Calculated properties

Formula; Symmetry; Case; Functional; Remark; A_iso(¹³⁹La) [MHz]; Anisotropic ¹³⁹La hyperfine coupling constant b (A∥ = a + 2b) [MHz]
hexagonal lanthanum oxide; P-3m1, trigonal; tin-on-lanthanum substitution, charge 0, spin 1/2, about C3v symmetry, nucleus: La with 7 O at 2.35 to 2.71 Å, 3.63 Å from the atom with the most spin, mean of 3 alike; DD-PBE0 on HSE06 geometries; "this charge is never the stable one; the isotropic part lacks core polarization"; 10.2; 0.60